According to ωB97M-V//ωB97X-D3(BJ), the gas-phase addition MoO2F2 + H2 → Mo(OH)2F2 has a ratio of the Eckart tunneling-corrected to the uncorrected rate constant at 100 °C (highest TS, singlet pathway) of 100, a ratio of the Eckart tunneling-corrected to the uncorrected rate constant at 200 °C (highest TS, singlet pathway) of 7.5, a ratio of the Eckart tunneling-corrected to the uncorrected rate constant at 300 °C (highest TS, singlet pathway) of 3.3 and a ratio of the Eckart tunneling-corrected to the uncorrected rate constant at 400 °C (highest TS, singlet pathway) of 2.3.

At the ωB97M-V//ωB97X-D3(BJ) (ωB97X-V for some structures) level, the gas-phase reaction MoOF4 + C6H5OH → Mo(OC6H5)(OH)F4 (second reactant: a molecular model of a phenolic hydroxyl; surface modeled: an oxidised carbon mask, or a resist) shows an Eckart tunneling coefficient of the highest-lying transition state at 100 °C of 4.4, an Eckart tunneling coefficient of the highest-lying transition state at 200 °C of 2.3, an Eckart tunneling coefficient of the highest-lying transition state at 300 °C of 1.8 and an Eckart tunneling coefficient of the highest-lying transition state at 400 °C of 1.5.

At the ωB97M-V//ωB97X-D3(BJ) level, the gas-phase ligand exchange SiHCl3 + AlH3 → SiH2Cl2 + AlH2Cl shows an Eckart tunneling coefficient of the highest-lying transition state at 100 °C of 1, an Eckart tunneling coefficient of the highest-lying transition state at 200 °C of 1, an Eckart tunneling coefficient of the highest-lying transition state at 300 °C of 1 and an Eckart tunneling coefficient of the highest-lying transition state at 400 °C of 1.

At the ωB97M-V//ωB97X-D3(BJ) level, the gas-phase formation of Ga(CH3)2I and CH4 from Ga(CH3)3 and HI by protonolysis shows an Eckart tunneling coefficient of the highest-lying transition state at 100 °C of 1.4, an Eckart tunneling coefficient of the highest-lying transition state at 200 °C of 1.2, an Eckart tunneling coefficient of the highest-lying transition state at 300 °C of 1.1 and an Eckart tunneling coefficient of the highest-lying transition state at 400 °C of 1.1.

According to ωB97M-V//ωB97X-D3(BJ), the gas-phase reaction MoCl5 + SiH(NH2)3 → MoHCl4 + SiCl(NH2)3 (second reactant: a molecular model of a hydride on nitride; surface modeled: silicon nitride) has an Eckart tunneling coefficient of the highest-lying transition state at 100 °C of 1, an Eckart tunneling coefficient of the highest-lying transition state at 200 °C of 1, an Eckart tunneling coefficient of the highest-lying transition state at 300 °C of 1 and an Eckart tunneling coefficient of the highest-lying transition state at 400 °C of 1.

At the ωB97M-V//ωB97X-D3(BJ) level, the gas-phase reaction Mo(MeCp)(CO)(NO) + HOSiH2OSiH2OH → MoH(OSiH2OSiH2OH)(MeCp)(CO)(NO) (second reactant: a molecular model of a pair of neighbouring silanols; surface modeled: silica) shows an Eckart tunneling coefficient of the highest-lying transition state at 100 °C of 1, an Eckart tunneling coefficient of the highest-lying transition state at 200 °C of 1, an Eckart tunneling coefficient of the highest-lying transition state at 300 °C of 1 and an Eckart tunneling coefficient of the highest-lying transition state at 400 °C of 1.

At the ωB97M-V//ωB97X-D3(BJ) level, the gas-phase formation of MoO2ClF and HF from MoO2F2 and HCl by protonolysis shows an Eckart tunneling coefficient of the highest-lying transition state at 100 °C of 1.2, an Eckart tunneling coefficient of the highest-lying transition state at 200 °C of 1.1, an Eckart tunneling coefficient of the highest-lying transition state at 300 °C of 1.1 and an Eckart tunneling coefficient of the highest-lying transition state at 400 °C of 1.1.

According to ωB97M-V//ωB97X-D3(BJ), the gas-phase ligand exchange GeCl4 + BH3 → GeHCl3 + BH2Cl has an Eckart tunneling coefficient of the highest-lying transition state at 100 °C of 1, an Eckart tunneling coefficient of the highest-lying transition state at 200 °C of 1, an Eckart tunneling coefficient of the highest-lying transition state at 300 °C of 1 and an Eckart tunneling coefficient of the highest-lying transition state at 400 °C of 1.

According to ωB97M-V//ωB97X-D3(BJ), gas-phase ligand exchange between SiH2Cl2 and AlI3 to form SiHCl2I and AlHI2 has an Eckart tunneling coefficient of the highest-lying transition state at 100 °C of 1, an Eckart tunneling coefficient of the highest-lying transition state at 200 °C of 1, an Eckart tunneling coefficient of the highest-lying transition state at 300 °C of 1 and an Eckart tunneling coefficient of the highest-lying transition state at 400 °C of 1.

At the ωB97M-V//ωB97X-D3(BJ) level, the gas-phase abstraction Ir(acac)(CO)2 + Cl → Ir(CH3C(O)CHC(CH2)O)(CO)2 + HCl (acac: acetylacetonate) shows an Eckart tunneling coefficient of the highest-lying transition state at 100 °C of 1, an Eckart tunneling coefficient of the highest-lying transition state at 200 °C of 1, an Eckart tunneling coefficient of the highest-lying transition state at 300 °C of 1 and an Eckart tunneling coefficient of the highest-lying transition state at 400 °C of 1.

At the ωB97M-V//ωB97X-D3(BJ) level, the gas-phase reaction Ni(tmeda)Cl2 + SiH2Cl2 → NiH(tmeda)Cl + SiHCl3 (tmeda: tetramethylethylenediamine) shows an Eckart tunneling coefficient of the highest-lying transition state at 100 °C of 1, an Eckart tunneling coefficient of the highest-lying transition state at 200 °C of 1, an Eckart tunneling coefficient of the highest-lying transition state at 300 °C of 1 and an Eckart tunneling coefficient of the highest-lying transition state at 400 °C of 1.

According to ωB97M-V//ωB97X-D3(BJ), the gas-phase reaction MoO2Br2 + B(OH)(OSiH3)2 → MoO(OB(OSiH3)2)(OH)Br2 (second reactant: a molecular model of boron's hydroxyl; surface modeled: silica) has an Eckart tunneling coefficient of the highest-lying transition state at 100 °C of 2.2, an Eckart tunneling coefficient of the highest-lying transition state at 200 °C of 1.6, an Eckart tunneling coefficient of the highest-lying transition state at 300 °C of 1.4 and an Eckart tunneling coefficient of the highest-lying transition state at 400 °C of 1.3.

According to ωB97M-V//ωB97X-D3(BJ), the gas-phase reaction Al(CH3CH(CH3)O)(CH3)2 + Si(OOH)(OSiH3)3 → Al(OOSi(OSiH3)3)(CH3CH(CH3)O)(CH3) + CH4 (second reactant: a molecular model of a hydroperoxide; surface modeled: silica) (remark: another of the model's groups binds in the highest saddle, which may lie too low) has an Eckart tunneling coefficient of the highest-lying transition state at 100 °C of 1, an Eckart tunneling coefficient of the highest-lying transition state at 200 °C of 1, an Eckart tunneling coefficient of the highest-lying transition state at 300 °C of 1 and an Eckart tunneling coefficient of the highest-lying transition state at 400 °C of 1.

According to ωB97M-V//ωB97X-D3(BJ), the gas-phase ligand exchange Rh(acac)(cod) + Zn(C2H5)2 → Rh(C2H5)(cod) + Zn(C2H5)(acac) (acac: acetylacetonate, cod: 1,5-cyclooctadiene) has an Eckart tunneling coefficient of the highest-lying transition state at 100 °C of 1, an Eckart tunneling coefficient of the highest-lying transition state at 200 °C of 1, an Eckart tunneling coefficient of the highest-lying transition state at 300 °C of 1 and an Eckart tunneling coefficient of the highest-lying transition state at 400 °C of 1.

At the ωB97M-V//ωB97X-D3(BJ) level, gas-phase ligand exchange between RhCl(CO)2 and SiH2I2 to form RhI(CO)2 and SiH2ClI shows an Eckart tunneling coefficient of the highest-lying transition state at 100 °C of 1, an Eckart tunneling coefficient of the highest-lying transition state at 200 °C of 1, an Eckart tunneling coefficient of the highest-lying transition state at 300 °C of 1 and an Eckart tunneling coefficient of the highest-lying transition state at 400 °C of 1.

According to ωB97M-V//ωB97X-D3(BJ), the gas-phase reaction Al(CH3CH(CH3)O)(CH3)2 + Si(NH2)4 → Al(CH3CH(CH3)O)(CH3)(NH2) + Si(CH3)(NH2)3 (second reactant: a molecular model of an amino group; surface modeled: silicon nitride) (remark: another of the model's groups binds in the highest saddle, which may lie too low) has an Eckart tunneling coefficient of the highest-lying transition state at 100 °C of 1, an Eckart tunneling coefficient of the highest-lying transition state at 200 °C of 1, an Eckart tunneling coefficient of the highest-lying transition state at 300 °C of 1 and an Eckart tunneling coefficient of the highest-lying transition state at 400 °C of 1.